Calculated properties

crystal; space group; case; method; remark; result
reactant complex of the gas-phase abstraction Pt(CH3)2(cod) + Br → Pt(CH2)(CH3)(cod) + HBr; -; "doublet; cod: 1,5-cyclooctadiene"; r²SCAN-D4//ωB97X-D3(BJ); not checked against measurements; relative enthalpy ΔH at 298 K (isolated reactants taken as zero) -116.3 kJ/mol
hafnium oxide (HfO2); Pca21; Si_{Hf}–O_{i}, charge -2, at a 3-fold site of O, C1 symmetry, local vibrational mode: the 3rd highest of 3 found about its light atoms; r2SCAN; may lie within the host's longitudinal optical band; "kinetic energy distribution (KED) fraction for the Si atom in the defect 0.23; modal KE fraction (O neighbour, 1.68 Å from defect Si) 0.18; modal KE fraction (O neighbour, 1.69 Å from defect Si) 0.14; fraction of the mode's kinetic energy on one O atom 2.44 Å from the defect O atom 0.08; fraction of the mode's kinetic energy on a nearby O atom 0.04; kinetic energy distribution (KED) fraction for the O atom in the defect 0.03"
clean θ-TaN(0001) (Ta-terminated); -; ordered monolayer of the thiol C8H18S (R-SH → RS* + ½ H2, R = octyl), 5.38 molecules per nm², 2 per cell; r²SCAN+rVV10 on rev-vdW-DF2 geometries; "not checked against measurements; the uncoated surface has a lower, rebuilt form"; energy change per molecule on reaction of the gas with the uncoated surface (negative if energy is released) -3.46 eV
bare Al(111) surface; -; "Si atom (in Cl5Si2; bonded to 2 Cl and Si, and to Al of the surface) of reacted Si2Cl6 (split into Cl5Si2 (on Al) and Cl (on Al)), coverage 0.91 per nm²"; PBEsol ΔSCF on r²SCAN+rVV10 geometries; "its lab check passed, but had no case like this; other products may be lower"; binding energy of the Si 2p3/2 photoemission line (zero at the Fermi level, calibrated using one measured line) 101.08 eV
the aqueous cleavage of the Si-N bond of Si(NH2)2(OH)-N(SiH3)2 (a cluster model of silicon nitride) by H2F3⁻; -; 3 further explicit waters, etchant at 1 mol/L, associative path; ωB97M-V/SMD//B3LYP-D4; this method missed its lab check; "electronic energy of TS4 (H transfer) relative to the separated reactants -109.5 kJ/mol; electronic energy of the fourth intermediate (an adduct) with respect to the isolated reactants -110.4 kJ/mol; TS5 (H transfer) ΔEel vs. infinitely separated reactants -95.8 kJ/mol; electronic energy of INT5 (adduct) relative to the isolated reactants -114.5 kJ/mol; ΔE_TS6 vs. isolated reactants, Si-N scission -109.5 kJ/mol; Eel(product complex) − Eel(separated reactants) -207.8 kJ/mol"
amorphous SiO2 film with TiN(001) top and bottom electrodes and 1.7 × 10¹⁴ cm⁻² of extra oxygen; -; "O atom (bonded to 1 Si at 1.62 Å and 1 La at 2.20 Å with an angle of 149°; bonded to the added La; 3.7 Å into the amorphous SiO2 from the electrode's outer plane) at La on Si's site (2.9 Å into the amorphous SiO2 from the electrode's outer plane) in a stack"; r²SCAN ΔSCF; "atoms' shifts narrowly missed their lab check; one small model of the interface; atoms move off their sites; the shift's zero is unsure by a few tenths of an eV"; O 1s BE shift (reference: mean peak position in defect-free amorphous SiO2, 3–5.5 Å from the metal) -2.14 eV
reaction Al(dmap)(CH3)* → Al(dmap)* + CH3* on Al/Cu-terminated θ-CuAl2(101); -; dmap: 1-dimethylamino-2-propoxide; r²SCAN+rVV10//rev-vdW-DF2; this method puts whole depositions too far uphill; ΔE of reaction with adsorbates at infinite separation 0.13 eV
CoSi2; Fm-3m; O trapped at a vacancy of Si; PBEsol on rescaled r²SCAN geometries; not checked against measurements; "common logarithm of the vacancy content per matrix atom that puts half of the O in O–vacancy complexes at 100 °C -6.7; common logarithm of the vacancy content per matrix atom that puts half of the O in O–vacancy complexes at 400 °C -3.5; common logarithm of the vacancy content per matrix atom that puts half of the O in O–vacancy complexes at 800 °C -2.0"
CH3OH adsorbed on Mo/Si-terminated tetragonal MoSi2(110); -; -; r²SCAN+rVV10//rev-vdW-DF2; the same calculation in rev-vdW-DF2 missed its lab check; "adsorbate binding energy (negative = attractive) -0.96 eV; formation energy E_f with respect to gaseous CH4, H2O and H2 0.32 eV"
amorphous InGaZnO_x (In/Ga/Zn molar ratio 3/2/1); -; O atom (bonded to 1 In and 2 Ga at 1.84 to 2.24 Å), defect-free, quenched sample 6; r²SCAN with semicore states; "such values missed their lab check; a learned potential made the glass"; ¹⁷O C_Q 5.06 MHz
gas-phase formation of CH3Si(CH3)2PH2 and H2 from SiH(CH3)3 and PH3 by protonolysis; -; -; CCSD(T)//ωB97X-D3(BJ); the same calculation in ωB97M-V missed its lab check on activation energies; H(TS) − H(separated reactants) at 298 K on the singlet (S = 0) surface 258.5 kJ/mol
Hf–O bond cleavage by HCl in the hafnium silicate cluster model Hf(OSiH3)2(OH)-OSiH3 in aqueous solution; -; 3 further explicit waters, etchant at 1 mol/L, its parts already together, a path on which the metal first binds the new group; r²SCAN-D4/SMD//B3LYP-D4; "this method missed its lab check; includes the metal's uptake of water; the metal may hold too few waters; forms with a further bridge, which can be much lower, were left out"; "Gibbs free energy of association of the separated reactants into the reactant complex at 25 °C -76.4 kJ/mol; ΔG‡(TS1) vs. separated reactants (Hf–Cl formation, 25 °C) -28.5 kJ/mol; G_rel of the 1st intermediate (intact bond, new metal-bound group other than H2O, T = 25 °C, referenced to separated reactants) -71.5 kJ/mol; G(TS2, 2 H transfers) − G(separated reactants) at 25 °C -37.3 kJ/mol; ΔG(separated reactants → Int2) at 25 °C, with the bond still intact and a new ligand other than water on the metal -36.4 kJ/mol; ΔG(TS3, Hf–O cleavage) vs. separated reactants at 25 °C -5.1 kJ/mol"